Task: estimate the r²SCAN+rVV10 result for Cs6TlTe4 [P63mc].
Answer: centre of gravity of the occupied Te 5s states with respect to the top of the valence band -10.13 eV, number of 5p electrons per tellurium atom in filled states 5.1 and centre of gravity of the occupied Te 5p states with respect to the top of the valence band -1.52 eV

Q: What does r²SCAN+rVV10 give for Cs$_2$Rh$_2$NpS$_6$ [#12]?
A: The centre of gravity of the occupied Np 5f states with respect to the top of the valence band is -0.49 eV and the centre of gravity of the occupied S 3p states with respect to the top of the valence band is -2.96 eV.

Q: What does r²SCAN+rVV10 give for Sr$_4$SbSe$_2$ [#63]?
A: The centre of gravity of the occupied Sb 5s states with respect to the top of the valence band is -8.68 eV, the centre of gravity of the occupied Sb 5p states with respect to the top of the valence band is -1.80 eV and the centre of gravity of the occupied Se 4p states with respect to the top of the valence band is -3.63 eV.

Q: What does r²SCAN+U+rVV10 give for TlMnGeCl$_6$ [#149]?
A: The centre of gravity of the occupied Ge 4s states with respect to the top of the valence band is -7.46 eV, the number of 4p electrons per germanium atom in filled states is 1.7, the number of 3p electrons per chlorine atom in filled states is 5.4 and the centre of gravity of the occupied Cl 3p states with respect to the top of the valence band is -3.32 eV.

Task: estimate the r²SCAN+rVV10 result for K2CeBiTe4 [P2/m].
Answer: centre of gravity of the occupied Bi 6s states with respect to the top of the valence band -11.13 eV, number of 6p electrons per bismuth atom in filled states 2.4, number of 5s electrons per tellurium atom in filled states 1.8, centre of gravity of the occupied Te 5s states with respect to the top of the valence band -10.61 eV, number of 5p electrons per tellurium atom in filled states 4.7 and centre of gravity of the occupied Te 5p states with respect to the top of the valence band -2.11 eV

Task: estimate the r²SCAN+U result for CoP$_2$O$_7$ [#4].
Answer: centre of gravity of the occupied Co 3d states with respect to the top of the valence band -3.69 eV, centre of gravity of the occupied P 3p states with respect to the top of the valence band -5.35 eV and centre of gravity of the occupied O 2p states with respect to the top of the valence band -3.02 eV